1. O_i near the a-HfO2/a-In3GaZn2O8 interface, 5.4 Å into the amorphous In3GaZn2O8 from interface 2, bonded to 2 O at charge +2, bonded to 2 In + 1 Zn at charge -2: DFT-HSE06 (remark: one site in one model; shallow levels aren't counted; includes a wider rearrangement of the stack; the defect moves or rebonds away from this site; its depth differs with its charge) equilibrium charge state for EF = E_VBM of a-In3GaZn2O8 2 e, equilibrium charge state at EF = EC in a-In3GaZn2O8 -2 e